Formula & System & Theory & Remark & Result \\
\hline
H2F3⁻-mediated Si–N bond breaking in the Si(NH2)3-NH2 cluster model of silicon nitride in water & 3 further explicit waters, etchant at 1 mol/L, associative path & ωB97M-V/SMD//B3LYP-D4 & this method missed its lab check; ωB97M-V's Si-N barriers are far below those from measured etch rates & largest free energy barrier at 25 °C measured from the reactants or any preceding minimum 20.9 kJ/mol; common logarithm of the transition-state theory (TST) rate per bond per second in 1 molar etchant at 25 °C 9.1 \\
hydrolytic scission by liquid water of the silicon–oxygen bond in SiF3-OPO(OH)2 (a cluster representing phosphorus-doped silica glass) & 3 further explicit waters, in pure water, associative path & ωB97M-V/C-PCM//B3LYP-D4 & this method missed its lab check & largest free energy barrier at 25 °C measured from the reactants or any preceding minimum 12.3 kJ/mol; lg(k/s⁻¹) per bond from Eyring theory in pure H2O at 25 °C 10.6 \\
aqueous Si-O scission with OH⁻ as the etching species (Si(OH)3-OSi(OH)3 cluster for SiO2) & 3 further explicit waters, etchant at 1 mol/L, an alternative to the lowest path found, associative path & LC-ωPBE-D3(BJ)/SMD//B3LYP-D4 & this method missed its lab check & largest free energy barrier at 25 °C measured from the reactants or any preceding minimum 58.2 kJ/mol \\
the aqueous cleavage of the Ge-Cl bond of Ge(OH)3-Cl by OH⁻ & 3 further explicit waters, etchant at 1 mol/L, associative path & PBE0-D3(BJ)/SMD//B3LYP-D4 & this method missed its lab check & largest free energy barrier at 25 °C measured from the reactants or any preceding minimum 39.3 kJ/mol; common logarithm of the transition-state theory (TST) rate per bond per second in 1 molar etchant at 25 °C 5.9 \\
cleavage of the In–O bond by aqueous F⁻ in the In(OH)2(H2O)-OIn(OH)2(H2O) cluster model of In2O3 & 3 further explicit waters, etchant at 1 mol/L, a path on which the metal first binds the new group & LC-ωPBE-D3(BJ)/SMD//B3LYP-D4 & this method missed its lab check; the metal has fewer neighbors than in many solids, so may react far more easily than its film; the metal may hold too few waters; ωB97M-V's barriers on metals are below measured ones; forms with a further bridge, which can be much lower, were left out & largest free energy barrier at 25 °C measured from the reactants or any preceding minimum 29.7 kJ/mol; common logarithm of the transition-state theory (TST) rate per bond per second in 1 molar etchant at 25 °C 7.6 \\
aqueous Y-O scission with HF2⁻ as the etching species (YF2(H2O)-OY(OH)2(H2O) cluster for Y2O3) & 3 further explicit waters, etchant at 1 mol/L, a path on which the metal first binds the new group & r2SCAN-D4/SMD//B3LYP-D4 & this method missed its lab check; rough, as its top isn't a saddle; the metal has fewer neighbors than in many solids, so may react far more easily than its film; the metal may hold too few waters; ωB97M-V's barriers on metals are below measured ones; forms with a further bridge, which can be much lower, were left out & largest free energy barrier at 25 °C measured from the reactants or any preceding minimum 35.8 kJ/mol; common logarithm of the transition-state theory (TST) rate per bond per second in 1 molar etchant at 25 °C 6.5 \\
the aqueous cleavage of the Si-O bond of SiF3-OSiH3 (a cluster model of SiO2) by HO2⁻ (keeping its O-O bond) & 3 further explicit waters, etchant at 1 mol/L, associative path & ωB97M-V/SMD//B3LYP-D4 & this method missed its lab check & free energy of activation ΔG_act (25 °C, max. rise from reactants or any prior minimum, even off-path) 61.5 kJ/mol; common logarithm of the transition-state theory (TST) rate per bond per second in 1 molar etchant at 25 °C 2.0 \\
aqueous-phase silicon–nitrogen bond scission by F⁻ in silicon oxynitride modeled as the Si(NHSiH3)(OSiH3)(OH)-NHSiH3 cluster & 3 further explicit waters, etchant at 1 mol/L, an alternative to the lowest path found, associative path & ωB97M-V/C-PCM//B3LYP-D4 & this method missed its lab check; ωB97M-V's Si-N barriers are far below those from measured etch rates & largest free energy barrier at 25 °C measured from the reactants or any preceding minimum 66.6 kJ/mol \\
hydrolytic cleavage in water of the silicon–bromine bond on a halogen-etched silicon surface modeled as a SiH(SiH3)2–Br cluster & 3 further explicit waters, in pure water, associative path & r2SCAN-D4/SMD//B3LYP-D4 & this method missed its lab check; rough, as its top isn't a saddle & largest free energy barrier at 25 °C measured from the reactants or any preceding minimum 22.9 kJ/mol; lg(k/s⁻¹) per bond from Eyring theory in pure H2O at 25 °C 8.8 \\
splitting of the silicon–hydrogen bond of SiH(SiH3)2–H (a cluster mimicking silicon) by the F⁻ anion in water & 1 further explicit water, etchant at 1 mol/L, associative path & PBE0-D3(BJ)/SMD//B3LYP-D4 & this method missed its lab check; with so few waters the separated reactants lie too high, so the etchant seems too reactive & largest free energy barrier at 25 °C measured from the reactants or any preceding minimum 78.4 kJ/mol; common logarithm of the transition-state theory (TST) rate per bond per second in 1 molar etchant at 25 °C -0.9 \\
the aqueous cleavage of the Si-N bond of Si(NH2)2F-N(SiH3)2 (a cluster model of silicon nitride) by water & 3 further explicit waters, in pure water, associative path & r2SCAN-D4/SMD//B3LYP-D4 & this method missed its lab check; probably overstates the barrier, as another protonated group would leave first; ωB97M-V's Si-N barriers are far below those from measured etch rates & largest free energy barrier at 25 °C measured from the reactants or any preceding minimum 63.9 kJ/mol; lg(k/s⁻¹) per bond from Eyring theory in pure H2O at 25 °C 1.6 \\
aqueous cleavage of the Si-Ge bond of Si(OSiH3)3-GeH3 (a cluster model of SiGe under its native oxide) by F⁻ & 3 further explicit waters, etchant at 1 mol/L, associative path & ωB97M-V/SMD//B3LYP-D4 & this method missed its lab check; rough, as its top isn't a saddle; ωB97M-V's barriers for Ge and SiGe are far above those from measured etch rates & largest free energy barrier at 25 °C measured from the reactants or any preceding minimum 42.7 kJ/mol; common logarithm of the transition-state theory (TST) rate per bond per second in 1 molar etchant at 25 °C 5.3 \\
the aqueous cleavage of the Sn-O bond of Sn(OH)2F-OSn(OH)3 (a cluster model of SnO2) by OH⁻ & 3 further explicit waters, etchant at 1 mol/L, hydrolysis & LC-ωPBE-D3(BJ)/SMD//B3LYP-D4 & this method missed its lab check; the metal has fewer neighbors than in many solids, so may react far more easily than its film; the metal may hold too few waters; ωB97M-V's barriers on metals are below measured ones; forms with a further bridge, which can be much lower, were left out & largest free energy barrier at 25 °C measured from the reactants or any preceding minimum 47.3 kJ/mol; common logarithm of the transition-state theory (TST) rate per bond per second in 1 molar etchant at 25 °C 4.5 \\
the aqueous cleavage of the Si-Si bond of Si(SiH3)F2-SiH3 (a cluster model of silicon) by OH⁻ & 3 further explicit waters, etchant at 1 mol/L, an alternative to the lowest path found, associative path & ωB97M-V/SMD//B3LYP-D4 & this method missed its lab check & largest free energy barrier at 25 °C measured from the reactants or any preceding minimum 43.7 kJ/mol \\
Ge-H bond cleavage in GeH2(SiH3)-H (SiGe cluster model) by aqueous HF2⁻ & 3 further explicit waters, etchant at 1 mol/L, direct path with no adduct & LC-ωPBE-D3(BJ)/SMD//B3LYP-D4 & this method missed its lab check; ωB97M-V's barriers for Ge and SiGe are far above those from measured etch rates & largest free energy barrier at 25 °C measured from the reactants or any preceding minimum 136.1 kJ/mol; common logarithm of the transition-state theory (TST) rate per bond per second in 1 molar etchant at 25 °C -11.0 \\
Si–Ge bond oxidation by H2O2 in aqueous solution for the Si(OSiH3)3-GeH3 cluster model of SiGe beneath its native oxide & 3 further explicit waters, etchant at 1 mol/L, an alternative to the lowest path found, multistep oxidation & ωB97M-V/SMD//B3LYP-D4 & this method missed its lab check; a structure keeps a stray imaginary mode; ωB97M-V's barriers for Ge and SiGe are far above those from measured etch rates & largest free energy barrier at 25 °C measured from the reactants or any preceding minimum 112.1 kJ/mol \\
aqueous cleavage of the Si-C bond of Si(OH)3-CH2NH2 (a cluster model of a low-k film, as made or after a plasma) by F⁻ & 3 further explicit waters, etchant at 1 mol/L, associative path & DLPNO-CCSD(T)/CBS//B3LYP-D4 plus ωB97M-V/SMD solvation & this method missed its lab check & largest free energy barrier at 25 °C measured from the reactants or any preceding minimum 113.4 kJ/mol; common logarithm of the transition-state theory (TST) rate per bond per second in 1 molar etchant at 25 °C -7.1 \\
reaction of H2O2 with Zr(OH)3–OZr(OH)3 (model compound for ZrO2) in water that cleaves the Zr–O linkage but not the reagent's O–O bond & 3 further explicit waters, etchant at 1 mol/L, a path on which the metal first binds the new group & LC-ωPBE-D3(BJ)/SMD//B3LYP-D4 & this method missed its lab check; the metal has fewer neighbors than in many solids, so may react far more easily than its film; the metal may hold too few waters; ωB97M-V's barriers on metals are below measured ones; forms with a further bridge, which can be much lower, were left out & largest free energy barrier at 25 °C measured from the reactants or any preceding minimum 61.1 kJ/mol; common logarithm of the transition-state theory (TST) rate per bond per second in 1 molar etchant at 25 °C 2.1 \\
the aqueous cleavage of the Si-O bond of Si(OH)3-OZr(OH)3 (a cluster model of a silicate of Zr) by F⁻ & 3 further explicit waters, etchant at 1 mol/L, associative path & r2SCAN-D4/SMD//B3LYP-D4 & this method missed its lab check; the metal has fewer neighbors than in many solids, so may react far more easily than its film; the metal may hold too few waters; forms with a further bridge, which can be much lower, were left out & largest free energy barrier at 25 °C measured from the reactants or any preceding minimum 71.9 kJ/mol; common logarithm of the transition-state theory (TST) rate per bond per second in 1 molar etchant at 25 °C 0.2 \\
cleavage of the Y–O bond by aqueous F⁻ in the YCl2(H2O)-OY(OH)2(H2O) cluster model of Y2O3 & 3 further explicit waters, etchant at 1 mol/L, an alternative to the lowest path found, a path on which the metal first binds the new group & LC-ωPBE-D3(BJ)/SMD//B3LYP-D4 & this method missed its lab check; the metal has fewer neighbors than in many solids, so may react far more easily than its film; the metal may hold too few waters; ωB97M-V's barriers on metals are below measured ones; forms with a further bridge, which can be much lower, were left out & largest free energy barrier at 25 °C measured from the reactants or any preceding minimum 47.9 kJ/mol \\
the aqueous cleavage of the Si-H bond of Si(AsH2)(SiH3)(OH)-H (a cluster model of silicon with arsenic) by F⁻ & 3 further explicit waters, etchant at 1 mol/L, associative path & ωB97M-V/C-PCM//B3LYP-D4 & this method missed its lab check & largest free energy barrier at 25 °C measured from the reactants or any preceding minimum 79.7 kJ/mol; common logarithm of the transition-state theory (TST) rate per bond per second in 1 molar etchant at 25 °C -1.2 \\
the aqueous cleavage of the Si-O bond of Si(OH)2F-OSiH3 (a cluster model of SiO2) by HF with acetic acid & 3 further explicit waters, etchant at 1 mol/L, its parts already together, associative path & r2SCAN-D4/SMD//B3LYP-D4 & this method missed its lab check & largest free energy barrier at 25 °C measured from the reactants or any preceding minimum 32.3 kJ/mol; per-bond log10 TST rate (rate in s⁻¹) for 1 M preassociated etchant at T = 25 °C 7.1 \\
Si–O hydrolysis (cluster: Si(OH)3-OSiH3, model for: SiO2, reagent and solvent: water) & no further explicit waters, etchant at 1 mol/L, an alternative to the lowest path found, direct path with no adduct & LC-ωPBE-D3(BJ)/SMD//B3LYP-D4 & this method missed its lab check & largest free energy barrier at 25 °C measured from the reactants or any preceding minimum 145.9 kJ/mol \\
the aqueous cleavage of the Ga-As bond of GaCl2(H2O)-AsH2 (a cluster model of GaAs) by acid hydrolysis with H3O⁺ & 3 further explicit waters, etchant at 1 mol/L, hydrolysis & ωB97M-V/SMD//B3LYP-D4 & this method missed its lab check; the metal has fewer neighbors than in many solids, so may react far more easily than its film; the metal may hold too few waters; ωB97M-V's barriers on metals are below measured ones & largest free energy barrier at 25 °C measured from the reactants or any preceding minimum 66.6 kJ/mol; common logarithm of the transition-state theory (TST) rate per bond per second in 1 molar etchant at 25 °C 1.1 \\